1. amorphous In-Ga-Zn oxide (In:Ga:Zn = 10:1:1), Ga atom (bonded to 4 O; 3.79 Å from the defect) at an O vacancy with one H 2.5 Å away (charge -1; as H on metal; the missing O was bonded to 2 In and 1 Ga; the metals nearest to the vacant site are In at 1.4 Å, Ga at 1.6 Å, In at 2.2 Å, In at 3.2 Å and In at 3.5 Å): HSE06 on r²SCAN geometries (remark: such values missed their lab check; a learned potential made the glass; metals trap two of the electrons, and in HSE06 such forms are almost never as stable as charge +1) ⁷¹Ga quadrupole coupling constant (C_Q) 20.9 MHz
2. InGaZnO4 [P2/m], Hf on In's site next to W on In's site, with its cations ordered, on the In site with 6 O neighbours at a mean 2.19 Å and the In site with 6 O neighbours at a mean 2.19 Å, net spin 1 μB at charge +3 and 2 μB at charge +2, in a metastable form at charge +2: DD-r²SCAN (remark: the pair isn't bound at some charges; such values missed their lab check) relaxation energy in charge state +3, from the equilibrium geometry of charge state +2 1.05 eV, Huang–Rhys factor in charge state +3, starting from the geometry of charge state +2 22, effective vibrational energy ħΩ of the charge +3 state along the +3/+2 configuration coordinate 42 meV, relaxation energy in charge state +2, from the equilibrium geometry of charge state +3 1.06 eV, Huang–Rhys factor in charge state +2, starting from the geometry of charge state +3 23, effective vibrational energy ħΩ of the charge +2 state along the +3/+2 configuration coordinate 41 meV